First-principles data

crystal  space group  system  theory  calculated E_gap [eV]
tetragonal Ca3SnO5  I4/mcm, tetragonal  -  mBJ  2.63
orthorhombic Co3Ni7  Amm2, orthorhombic  ε_[100] = +2%, uniaxial  DFT (r2SCAN)  0.00
monoclinic C28H32HgO9  C2, monoclinic  -  HSE06+D3  3.17
orthorhombic Sr2Pt3Ag4  Fmmm, orthorhombic  -  HSE12  0.00